Computed values

Formula  Symmetry  Case  Method  Remark  Result
CuAu3Ag2In4Sn2  Fmm2  -  hybrid DFT (HSE06)  -  density of states within about 0.4 eV of the Fermi energy 0.307 states/eV per atom; ΔE_mix vs. P-4m2 Au2AgIn2Sn and P-4m2 Cu2AgIn2Sn 0.902 meV per atom
InCu7O4  C2/m  -  MACE-MPA-0 (machine-learned potential)  -  Hill shear modulus 8.01 GPa; aggregate Young's modulus Y (VRH) 23.08 GPa; VRH Poisson's ratio 0.441
Hg2SnSiAs4  I-4  -  DFT-PBEsol  -  cell volume per atom 25.9 Å³ per atom
InGaS2(010)  P21/m  7.3 Å film  hybrid DFT (HSE06)  -  mean nearest-neighbour (NN) spacing 2.348 Å; vertical distance between the film's topmost and bottommost nuclei 6.602 Å; separation of the closest pair of atoms 2.152 Å
Cu2GeSTe2  Cm  -  DFT-PBEsol  -  cell volume per atom 23.2 Å³ per atom
CaPt3Si  I4mm  (100) surface, 6.0 Å film  HSE03  -  workfunction 4.12 eV
L12 Ni3Ge  Pm-3m  cobalt-on-germanium substitution (Co_Ge), 1 in 8  BEEF-vdW  -  density of states within about 0.4 eV of the Fermi energy 0.857 states/eV per atom; near-EF spin polarization -27.28 %; net μ_spin per cell 5.425 μB; maximum spin magnetic moment on a single atom 1.968 μB
Ti5ZnGa2  C2/m  mercury-on-zinc substitution (Hg_Zn), 1 in 4  SOGGA  doubtful: it includes the strain energy of another functional's geometry  substitutional energy -0.04 eV
PoSbBr  P3m1  2D form, 2 layers  rVV10  doubtful  valence band maximum below the vacuum level 6.56 eV
LaScSe2(11-20)  R-3m  4.0 Å film  DFT (LDA)  -  workfunction 3.04 eV
Ba2PrSbO6  R-3  -  DFT-PBEsol  -  net spin moment 0.20 Bohr magnetons per atom
La5Pt2Sn  Fmmm  -  DFT (r2SCAN)  -  lattice parameter along the a axis 11.68 Å; b 11.71 Å; c-axis length 13.98 Å
HfPt2S3Se3  Cm  2D form, 1 layer  r2SCAN+D3(BJ)  doubtful  CBM depth below vacuum 4.92 eV
TlSnBr3  R3c  magnesium-on-thallium substitution (Mg_Tl), 1 in 6  DFT-PBEsol  -  doped-site bond distance d_avg, averaged over the 6 nearest neighbours 2.712 Å; change in cell volume per atom -2.747 %
Ag4ZnCdSi2S4Se4  P1  -  DFT (r2SCAN)  -  harmonic mean of the directional hole effective masses 0.961 m₀; ΔE_mix vs. C2 Ag2ZnSiS2Se2 and C2 Ag2CdSiS2Se2 4.493 meV per atom
Ba2SeTe  P4/mmm  neutral barium vacancy (V_Ba) (next to 4 Se and 2 Te), 32-atom cell  DFT-PBEsol  doubtful: the moment doesn't fit the electron count, so bands are partly filled on this k-mesh  net μ_spin per cell 1.76 μB; maximum spin magnetic moment on a single atom 0.202 μB
Nb6Mo5Ge(001)  Immm  13.5 Å film  PET-OMat-S (machine-learned potential)  -  γ_surf 2.68 J m⁻²
CaRhZn(110)  Pnma  11.1 Å film  vdW-DF3-opt1  doubtful: it includes the strain energy of another functional's geometry  γ_surf 1.38 J m⁻²
Sc2C  P-3m1  -  DFT (r2SCAN)  -  density of states within about 0.4 eV of the Fermi energy 0.737 states/eV per atom
IrIn8O8  I4/mmm  cadmium-on-indium substitution (Cd_In) (site 2 of 2), 1 in 16  DFT (r2SCAN)  -  lattice parameter along the a axis 7.253 Å; c-axis length 10.32 Å; doped-site bond distance d_avg, averaged over the 4 nearest neighbours 2.259 Å; change in cell volume per atom 0.513 %
Ta2Pt4Ni3(001)  C2/m  22.6 Å film  SG4  -  density of states within about 0.2 eV of the Fermi energy 0.833 states/eV per atom
Li2AcBS4  I-42m  (100) surface, 15.8 Å film  r2SCAN+D3(BJ)-ATM  -  computed energy gap 2.23 eV
YAg8  I4/mmm  (101) surface, 7.6 Å film  DFT (r2SCAN)  -  workfunction 3.97 eV
Cd4ZnSeTe4  I-4m2  -  Stillinger-Weber (force field)  -  c44 24.20 GPa; VRH Poisson's ratio 0.300; isotropic aggregate VP 3.595 km s⁻¹; polycrystalline transverse sound velocity 1.922 km s⁻¹; Debye temperature (elastic) 202.4 K
In2GaSe3  C2/m  neutral antisite gallium on the indium sublattice (Ga_In) (next to 1 In and 3 Se), 36-atom cell  HSE03  -  computed maximum bandgap in the neighbourhood of the Fermi energy 1.522 eV; computed E_gap (HOMO-LUMO) 1.522 eV
Hf3Al2  P42/mnm  -  DFT-PBEsol  -  cell volume per atom 19.2 Å³ per atom
U2PN2  P-3m1  (10-11) surface, 11.6 Å film  DFT (LDA)  doubtful  workfunction 2.68 eV
Ti2Rh(110)  I4/mmm  6.4 Å film  r2SCAN+D3(BJ)-ATM  -  workfunction 4.18 eV
YNi3Cu2  P6/mmm  cobalt-on-nickel substitution (Co_Ni), 1 in 18  DFT-PBEsol  -  substitutional energy 0.54 eV
CuBC4N4  P-43m  rhenium-on-copper substitution (Re_Cu), 1 in 4  PBEsol+U  -  net μ_spin per cell 1.999 μB; maximum spin magnetic moment on a single atom 0.880 μB
Ba2InGaO5  Ima2  Hg substituting for Ga, 1 in 4  optB88-vdW  doubtful: the moment doesn't fit the electron count, so bands are partly filled on this k-mesh  net μ_spin per cell 0.774 μB; maximum spin magnetic moment on a single atom 0.071 μB
Hf3Ti3VN7  R3m  -  SOGGA11  doubtful: it includes the strain energy of another functional's geometry  heat of formation -1.66 eV per atom